Calculated properties

Cu self-adatom on Cu(100) with 25 at.% Ir in the outermost layer / transition-state theory on r2SCAN+rVV10 (remark: not checked against measurements; the adatom is partly embedded, or the surface buckles under it; probably depends on the cell's size; the added element's arrangement is assumed; the prefactor is assumed, and may be tenfold off) / rate per path of exchange with a surface atom (25 °C) 0.24 s⁻¹ / rate per path of exchange with a surface atom (100 °C) 110 s⁻¹ / rate per path of exchange with a surface atom (250 °C) 120000 s⁻¹ / rate per path of exchange with a surface atom (400 °C) 5.5e+06 s⁻¹
isolated Ru adatom on W(110) with 25% Pb in the top layer / transition-state theory on r2SCAN+rVV10 (remark: not checked against measurements; the adatom is metastable, as it's lower once it enters or rearranges the surface; the added element's arrangement is assumed; the prefactor is assumed, and may be tenfold off) / rate per path of exchange with a surface atom (25 °C) 2.1e-09 s⁻¹ / rate per path of exchange with a surface atom (100 °C) 3.3e-05 s⁻¹ / rate per path of exchange with a surface atom (250 °C) 1.9 s⁻¹ / rate per path of exchange with a surface atom (400 °C) 860 s⁻¹
isolated Ru adatom on Mo(110) with 25% Mg in the top layer / transition-state theory on PBEsol with r2SCAN+rVV10's prefactor (remark: not checked against measurements; the added element's arrangement is assumed; the prefactor is assumed, and may be tenfold off) / rate per path of exchange with a surface atom (25 °C) 4.7e-17 s⁻¹ / rate per path of exchange with a surface atom (100 °C) 2.8e-11 s⁻¹ / rate per path of exchange with a surface atom (250 °C) 0.00010 s⁻¹ / rate per path of exchange with a surface atom (400 °C) 0.46 s⁻¹